Simulation summary

The (111) surface of diamond-cubic Ge [Fd-3m] (13.1 Å film, hydrogen-capped) was studied in PBE, where its calculated E<sub>gap</sub> equals 0.49 eV.

Ge substituting for Ga in Ga2AlAs3 [Imm2] (1 in 10) was studied in PET-OMat-S (machine-learned potential), where its energy of substitution equals 0.97 eV.